monoclinic HfO2, (In_Hf + Ti_Hf) complex, charge -1, atom: In with 7 O at 2.11 to 2.40 Å, part of the defect by PBEsol ΔSCF on r2SCAN geometries (remark: such values missed their lab check, which had only other elements) => In 3d XPS chemical shift vs. In on the Hf site (q = -1) 0.12 eV
amorphous In-Ga-O with In:Ga = 2:1, In atom (with a share of the trapped electrons; neighbours O at 2.07, 2.19, 2.25 and 2.28 Å; nearest metal Ga at 2.68 Å; 1.69 Å from the defect) at an O vacancy (charge 0; the missing O was bonded to 2 In and 2 Ga; nearest metals In at 1.7 Å, Ga at 1.7 Å, In at 2.1 Å, Ga at 2.9 Å and Ga at 3.6 Å) by HSE06 ΔSCF on r2SCAN geometries (remark: not checked against measurements; a learned potential made the glass; includes a lasting rearrangement of the glass) => In 3d core-level binding energy shift relative to the In average in the defect-free film -0.19 eV
amorphous In-Zn-O with In:Zn = 1:3, In atom (with a share of the trapped electrons; neighbours O at 2.21, 2.23, 2.27 and 2.42 Å; nearest metal Zn at 2.75 Å; 1.99 Å from the defect) at an O vacancy holding one H (charge -1; as H on metal; the missing O was bonded to 1 In and 3 Zn; nearest metals Zn at 1.3 Å, In at 2.0 Å, Zn at 2.1 Å, Zn at 2.3 Å and Zn at 3.1 Å) by LAK ΔSCF on r2SCAN geometries (remark: not checked against measurements; a learned potential made the glass; it may ionize in a larger cell; metals trap two of the electrons, and in HSE06 such forms are almost never as stable as charge +1; without the cell's charged background, about 0.2 eV higher per unit of positive charge) => In 3d core-level binding energy shift relative to the In average in the defect-free film -0.20 eV
amorphous In-Ga-Zn oxide (In:Ga:Zn = 4:2:3), In atom (with a share of the trapped electrons; neighbours O at 2.09, 2.10 and 2.15 Å; nearest metal In at 2.88 Å; 1.86 Å from the defect) at an O vacancy with one H 2.8 Å away (charge -1; as H on metal; the missing O was bonded to 3 In; the metals nearest to the vacant site are In at 1.9 Å, In at 2.0 Å, In at 2.5 Å, In at 3.1 Å and In at 3.2 Å) by r2SCAN ΔSCF (remark: not checked against measurements; a learned potential made the glass; metals trap two of the electrons, and in HSE06 such forms are almost never as stable as charge +1; without the cell's charged background, about 0.2 eV higher per unit of positive charge) => In 3d core-level binding energy shift relative to the In average in the defect-free film -0.35 eV
amorphous In2O3, In atom (with a share of the trapped electrons; neighbours O at 2.09, 2.13, 2.27 and 2.29 Å; nearest metal In at 2.82 Å; 2.5 Å from the defect) at interstitial H (charge -1; as a hydroxyl; nearest metals In at 2.5 Å, In at 2.6 Å, In at 2.8 Å, In at 2.9 Å and In at 3.3 Å) by r2SCAN ΔSCF (remark: not checked against measurements; a learned potential made the glass; it may ionize in a larger cell; metals trap two of the electrons, and in HSE06 such forms are almost never as stable as charge +1; without the cell's charged background, about 0.2 eV higher per unit of positive charge) => In 3d core-level binding energy shift relative to the In average in the defect-free film -0.21 eV
amorphous 4:1:1 indium-gallium-zinc oxide, In atom (neighbours O at 2.02, 2.04, 2.16 and 2.38 Å; H at 1.78 Å; nearest metal Zn at 3.11 Å; 1.78 Å from the defect) at an O vacancy holding two H (charge 0; as two H on metals; the missing O was bonded to 3 In; nearest metals In at 2.1 Å, In at 2.2 Å, In at 2.2 Å, In at 3.0 Å and In at 3.4 Å) by LAK ΔSCF on r2SCAN geometries (remark: not checked against measurements; a learned potential made the glass) => In 3d core-level binding energy shift relative to the In average in the defect-free film -0.14 eV
amorphous 1:3:6 indium-gallium-zinc oxide, In atom (neighbours O at 2.12, 2.14, 2.18 and 2.20 Å; H at 1.84 Å; nearest metal Zn at 3.24 Å; 1.84 Å from the defect) at an O vacancy holding two H (charge 0; as two H on metals; the missing O was bonded to 3 In and 1 Zn; nearest metals Zn at 2.3 Å, In at 2.3 Å, In at 2.4 Å, In at 2.5 Å and In at 3.0 Å) by r2SCAN ΔSCF (remark: not checked against measurements; a learned potential made the glass) => In 3d core-level binding energy shift relative to the In average in the defect-free film 0.39 eV
amorphous In-Zn-O with In:Zn = 5:1, In atom (neighbours O at 2.04, 2.11, 2.31 and 2.39 Å; H at 1.78 Å; nearest metal In at 3.23 Å; 1.78 Å from the defect) at an O vacancy holding one H (charge +1; as H on metal; the missing O was bonded to 3 In; nearest metals In at 2.1 Å, In at 2.3 Å, In at 2.4 Å, Zn at 3.1 Å and In at 3.8 Å) by r2SCAN ΔSCF (remark: not checked against measurements; a learned potential made the glass; without the cell's charged background, about 0.2 eV higher per unit of positive charge) => In 3d core-level binding energy shift relative to the In average in the defect-free film 0.45 eV
amorphous In-Zn-O with In:Zn = 1:2, In atom (with a share of the trapped electrons; neighbours O at 2.10, 2.13, 2.17 and 2.18 Å; nearest metal In at 2.91 Å; 2.94 Å from the defect) at interstitial H (charge -1; as a hydroxyl; nearest metals Zn at 2.5 Å, Zn at 2.6 Å, Zn at 2.7 Å, Zn at 2.8 Å and Zn at 2.9 Å) by LAK ΔSCF on r2SCAN geometries (remark: not checked against measurements; a learned potential made the glass; it may ionize in a larger cell; metals trap two of the electrons, and in HSE06 such forms are almost never as stable as charge +1; includes a lasting rearrangement of the glass; without the cell's charged background, about 0.2 eV higher per unit of positive charge) => In 3d core-level binding energy shift relative to the In average in the defect-free film -0.47 eV
amorphous In-Ga-O with In:Ga = 1:1, In atom (with a share of the trapped electrons; neighbours O at 2.12, 2.15, 2.21 and 2.33 Å; nearest metal Ga at 2.63 Å; 1.85 Å from the defect) at an O vacancy (charge 0; the missing O was bonded to 1 In and 2 Ga; nearest metals Ga at 1.4 Å, In at 1.9 Å, Ga at 2.2 Å, In at 3.6 Å and Ga at 3.7 Å) by r2SCAN ΔSCF (remark: not checked against measurements; a learned potential made the glass) => In 3d core-level binding energy shift relative to the In average in the defect-free film -0.38 eV
amorphous In-Ga-Zn oxide (In:Ga:Zn = 5:1:6), random atom, defect-free by LAK ΔSCF on r2SCAN geometries (remark: not checked against measurements; a learned potential made the glass) => mean In 3d core-level binding-energy shift over 14 sites (relative to the In mean in the defect-free film) -0.06 eV, In 3d core-level binding energy shift relative to the In average in the defect-free film (minimum over 14 sites) -0.42 eV, ΔBE(In 3d) relative to the In mean in the defect-free film (max of 14 sites) 0.16 eV, 1-standard-deviation spread of the In 3d XPS chemical shift over 14 sites 0.18 eV, avg. ΔBE(In 3d) (6 sites bonded to 5 O, vs. mean In BE of the defect-free film) -0.05 eV, avg. ΔBE(In 3d) (8 sites bonded to 6 O, vs. mean In BE of the defect-free film) -0.07 eV
amorphous In-Ga-Zn oxide (In:Ga:Zn = 3:1:1), In atom (with a share of the trapped electrons; neighbours O at 2.03, 2.26 and 2.30 Å; nearest metal Ga at 2.66 Å; 1.45 Å from the defect) at an O vacancy (charge 0; the missing O was bonded to 2 In and 1 Ga; nearest metals In at 1.4 Å, Ga at 1.8 Å, In at 2.9 Å, In at 3.3 Å and Zn at 3.5 Å) by r2SCAN ΔSCF (remark: not checked against measurements; a learned potential made the glass; includes a lasting rearrangement of the glass) => In 3d core-level binding energy shift relative to the In average in the defect-free film 0.19 eV